Simulation summary

A Rh atom occupying a Ga lattice site in wurtzite gallium nitride [P6₃mc, no. 186] (charge +1, spin 1/2, about C1 symmetry, nucleus: Ga with 4 N at 1.93 to 1.98 Å, 3.25 Å from the atom with the most spin) was studied in DFT-HSE06 (remark: the isotropic part lacks core polarization), where its gallium-69 contact hyperfine constant equals 31.4 MHz and its dipolar hyperfine coupling T(⁶⁹Ga) (A∥ = A_iso + 2T) equals 2.87 MHz.
iPrOH adsorbed on aminated monoclinic HfO2(001), with 3.8 bridging NH2 and 3.8 bridging OH per nm² (coverage 0.95 per nm², intact) was studied in RPBE-D3//r2SCAN+rVV10 (remark: not checked against measurements; the surface is metastable, as it has a lower form), where its adsorption energy E_ads (negative = exothermic) equals -0.88 eV.
Within PBEsol on r2SCAN+rVV10 geometries, a shorted metal-ferroelectric-metal structure of Pca2_1 HfO₂(001) with Mo(110) as top and bottom electrodes (8 cation planes thick, bcc Mo strained to fit the film, abrupt single-domain model, polarization counted from cubic fluorite, with 1/2 O added and 1/2 H added for each outermost cation at its top interface, at the bottom electrode) (remark: the same calculation in r2SCAN+rVV10 missed its lab check; includes any change in the interface's bonding) is found to have an n-type Schottky barrier for P away from the electrode relative to P toward it of -0.49 eV.
Within LC-ωPBE-D3(BJ)/SMD//B3LYP-D4 with no outer waters and a literature proton hydration energy, the reaction [WO₂(C₂HO₄)(C₂H₂O₄)(OH)(H₂O)](aq) ⇌ [WO₂(C₂HO₄)(C₂O₄)(H₂O)]⁻(aq) + H₂O + H⁺(aq) (ligand, in any protonation state: oxalate) (remark: the same calculation in ωB97M-V/SMD missed its lab check; the method's mean absolute error on like measurements is 4.1 log units) is found to have a −log₁₀ Ka (T = 25 °C) of -9.0.
Within HSE06 on r2SCAN geometries, an In atom (bonded to 5 O; 3.48 Å from the defect) at an O vacancy (charge 0; the missing O was bonded to 3 In; nearest metals In at 1.7 Å, In at 1.8 Å, In at 2.1 Å, In at 3.5 Å and In at 3.8 Å) in indium zinc oxide (amorphous, 5 In per 1 Zn) (remark: such values missed their lab check, which had only other elements; a learned potential made the glass; it may ionize in a larger cell) is found to have a nuclear quadrupole interaction constant C_Q(¹¹⁵In) of -448 MHz.
Within ωB97X-D3(BJ), the product complex of the gas-phase protolysis Mo((CH3)3CN)2(N(CH3)2)2 + CH3CH(CH3)OH → Mo(CH3CH(CH3)O)((CH3)3CN)2(N(CH3)2) + HN(CH3)2 (singlet state) is found to have a length of the Mo–N bond that is cleaved in the reaction of 2.54 Å, a Mayer bond index of the Mo-N bond that the reaction cleaves of 0.30, a length of the H–O bond that is cleaved in the reaction of 2.08 Å, a Mayer bond index of the H-O bond that the reaction cleaves of 0.02, a Mo–O distance (bond formed in the reaction) of 1.96 Å and a MBO of the Mo–O bond that forms in the reaction of 0.75.
the dissociation of adsorbed SiH₂Cl₂ into adsorbed SiHCl₂ and adsorbed H on the Si-terminated (011) surface of PtSi (b < a < c setting) precovered with 15.8 Si per nm² (surface cell area 1.58 nm²) was studied in optB88-vdW//rev-vdW-DF2 (remark: the same calculation in rev-vdW-DF2 missed its lab check on clean surfaces' barriers; the surface itself rearranges; the layer rearranges into a higher form than its reference, and a lower one may exist; the layer rearranges into a lower form than its reference; an adsorbed state may be short-lived; the search may have missed a lower arrangement of the layer), where its reverse reaction barrier with respect to separately adsorbed products equals 1.94 eV.
Within TASK, S on N's site with added H near the interface of Al2O3 on GaN(0001) (4.1 Å into the GaN from interface 1, the Ga face, (0001), of GaN against Al2O3) (remark: one site in one model; its depth differs with its charge; the same calculation in HSE06 missed its lab check) is found to have a (+2/0) charge transition level above the VBM of GaN of 2.36 eV.
Within rev-vdW-DF2//r2SCAN+rVV10, the reaction BCl* → B* + Cl* (decomposition of an adsorbed fragment; the group's Cl moves to a surface Ge atom that is two bonds from its site) bridging the two atoms of one dimer (Ge and Ge) on clean Ge(001)-(2×1) apart from the reaction site (2.56 nm² surface cell) (remark: not checked against measurements) is found to have an E_rxn of 0.09 eV.
Within DFT-r2SCAN, a free-standing 0.76 nm diameter [100] nanowire of ScAl [Pm-3m] (8 atoms per repeat, as Al4Sc4) (remark: not checked against measurements; magnetic here, unlike the bulk, perhaps spuriously) is found to have an E − E_bulk per atom at 0 K of 1.002 eV atom⁻¹ and a (E − E_bulk)/A at 0 K (A the nominal surface area) of 1.59 J m-2.
an adatom of Al on free-standing monolayer GaTe was studied in DFT-HSE06 (remark: the same atoms are lower as another defect; not checked against measurements), where its defect formation energy in the neutral charge state, with the Al chemical potential set by fcc Al equals 2.54 eV.
Within r2SCAN+rVV10//rev-vdW-DF2, atomic H adsorbed on Al/Sc-terminated Al3Sc(111) precovered with 2.5 acac per nm² (2.03 nm² cell, acac: acetylacetonate) (remark: the same calculation in rev-vdW-DF2 missed its lab check on clean surfaces) is found to have a formation energy w.r.t. H₂ gas of -0.36 eV.
An O atom (bonded to 4 In at 2.08 to 2.24 Å) in indium gallium oxide (amorphous, 2 In per 1 Ga) (quenched, defect-free, sample ID 3) was studied in DFT-r2SCAN (remark: such values missed their lab check; a learned potential made the glass), where its nuclear quadrupole coupling constant C_Q of ¹⁷O equals 2.33 MHz and its electric-field-gradient (EFG) asymmetry η equals 0.28.
A W atom occupying a Ga lattice site in zinc-blende gallium arsenide (charge -1, atom: Ga with 4 As at 2.45 to 2.46 Å, 4.0 Å from the defect) was studied in PBEsol ΔSCF on r2SCAN geometries (remark: such values missed their lab check, which had only other elements; one k-point can split like atoms by about 0.3 eV), where its Ga 2p binding energy shift with respect to the pristine bulk equals -0.43 eV.
Within DFT-r2SCAN, a Ga atom (bonded to 5 O; 3.31 Å from the defect) at interstitial H (charge -1; as H on metal; nearest metals Zn at 1.7 Å, Ga at 2.0 Å, In at 2.2 Å, In at 2.3 Å and Zn at 2.9 Å) in amorphous In-Ga-Zn oxide (In:Ga:Zn = 2:3:1) (remark: not checked against measurements; a learned potential made the glass; usually not the lowest form at this charge; without the cell's charged background, about 0.2 eV higher per unit of positive charge; with the core hole its sign may differ) is found to have an initial-state Ga 1s core-level binding energy shift relative to the Ga average in the defect-free film of -0.35 eV and an initial-state Ga 1s core-level binding energy shift relative to the same atom in the defect-free structure of -0.03 eV.
Si2Cl6 adsorbed on Si-terminated C54-TiSi2(111) precovered with 8.8 Br per nm² (1.36 nm² cell) was studied in r2SCAN+rVV10//rev-vdW-DF2 (remark: the same calculation in rev-vdW-DF2 missed its lab check on clean surfaces; the surface itself rearranges; the layer rearranges into a lower form than its reference; the search may have missed a lower arrangement of the layer; may include a further rebuilding of the surface; the layer is metastable), where its E_ads (negative if bound) equals -0.41 eV and its ΔΔE_ads vs. clean surface (positive = weaker binding) equals 0.09 eV.
Within LAK on r2SCAN geometries, the 3C polytype of SiC (F-43m) in which zinc substitutes for 1.56% of the carbon atoms (7.6×10²⁰ dopants per cm³) (neutral dopants in a periodic supercell, undoped r2SCAN lattice parameters, without SOC) (remark: not checked against measurements) is found to have a spin magnetic moment per dopant atom of 2 Bohr magnetons, a local spin moment m_Zn of 0.43 Bohr magnetons and a magnetic moment on the atoms neighboring Zn of 0.41 Bohr magnetons.
the aqueous conversion of [Pb(H3SiO4)(OH)(H2O)2] (seesaw, singlet, ligand bound by 1 O, protonated at O ×3) to [Pb(H2SiO4)(H2O)] (trigonal pyramidal, singlet, ligand bound by 2 O, protonated at O ×2) (balanced by liquid water; ligand, in any protonation state: silicate) was studied in LC-ωPBE-D3(BJ)/SMD//B3LYP-D4 with no outer waters (remark: not checked against measurements), where its Gibbs energy change under standard-state conditions at 25 °C equals 7.5 kJ/mol.
Within LAK on r2SCAN geometries, an In atom (neighbours O at 2.09, 2.12, 2.14, 2.16 and 2.37 Å; nearest metal Ga at 3.08 Å; 4.77 Å from the defect) at an O vacancy with one H 4.7 Å away (charge 0; as H on metal; the missing O was bonded to 1 In and 2 Zn; the metals nearest to the vacant site are In at 1.6 Å, Zn at 2.2 Å, Zn at 2.4 Å, Zn at 3.1 Å and Ga at 3.4 Å) in amorphous InGaZnO_x (In/Ga/Zn molar ratio 1/1/2) (remark: not checked against measurements; a learned potential made the glass; it may ionize in a larger cell; the isotropic part lacks core polarization; this form is never the stable one in HSE06) is found to have an a_iso(¹¹⁵In) of 265 MHz, a ¹¹⁵In A-tensor principal value (smallest by absolute value) of 259 MHz, a ¹¹⁵In A-tensor principal value (middle by absolute value) of 260 MHz and a largest-magnitude principal value of the ¹¹⁵In hyperfine tensor of 274 MHz.
The reaction O-AlMeCl* + N2H4 → O-AlCl(NHNH2)* + CH4 (co-reactant's ligand exchange; following O-H* + AlMe2Cl → O-AlMeCl* + CH4; the grafted Al is bonded to one O and one OH of the surface) on α-cristobalite SiO₂(101) at a hydroxyl coverage of 4.9 nm⁻² (one OH per silanol Si) (1.63 nm² supercell) was studied in r2SCAN+rVV10 (remark: not checked against measurements), where its overall reaction energy ΔE (isolated reactants → isolated products) equals -0.83 eV, its ΔE_rxn (separated reactants → separated products, best site found) equals -1.28 eV, its reaction energy ΔE from non-interacting reactants to adsorbed products, desorption not included equals -1.01 eV and its gaseous product desorption energy equals 0.18 eV.
Within r2SCAN on HSE06 geometries, a W atom occupying a Si lattice site in 3C-silicon carbide (3C polytype, charge 0, spin 1, about Td symmetry, nucleus: Si with 4 C at 1.88 to 1.89 Å, 5.35 Å from the atom with the most spin, mean of 12 alike) (remark: the isotropic part lacks core polarization) is found to have a ²⁹Si a_iso of -1.34 MHz and an axial spin-dipolar term b of the ²⁹Si A-tensor (A∥ = a_iso + 2b) of -0.08 MHz.
Within DFT-PBEsol, B substituting for Si at the metastable form of the coincidence interface of Si-terminated NiSi2(111) with N-terminated TiN(111) (1 solute per 0.88 nm², 7:12 surface unit cell match, twist angle 10.9°, TiN strain -2.8% and -2.8%) (remark: not checked against measurements; an idealized interface, with no sites tried inside the TiN; the clean interface may be only metastable; the solute relaxes over 1 Å off that site) is found to have a min E_seg vs. substitutional solute in bulk NiSi₂ (E_seg < 0: segregation favored) of -1.48 eV.
An Y atom occupying a La lattice site next to an Al atom occupying a La lattice site in hexagonal lanthanum oxide [P3̄m1, no. 164] (charge -1, spin 1/2, about Cs symmetry, nucleus: La with 7 O at 2.37 to 2.82 Å, 5.21 Å from the atom with the most spin) was studied in DFT-HSE06 (remark: the isotropic part lacks core polarization), where its ¹³⁹La isotropic hyperfine coupling constant equals -9.33 MHz and its axial component T of the ¹³⁹La A-tensor (A∥ = a_iso + 2T) equals 3.71 MHz.
Within LDA on r2SCAN+rVV10 geometries, a free-standing (001) film of 6 cation layers cut from polar orthorhombic (Pca21) Hf0.5Zr0.5O2 (polar axis c, Hf and Zr in alternate planes, with 3 H2O taken up on each face per 26 Å² cell, faces named by its polarization as cut) (remark: not checked against measurements; the film left that phase as it relaxed, and what it became depends on the search; some molecules are loosely bound and turn easily; sensitive to the arrangement of H) is found to have a vacuum level offset ΔE_vac (positive polar face minus negative polar face) of 0.87 eV.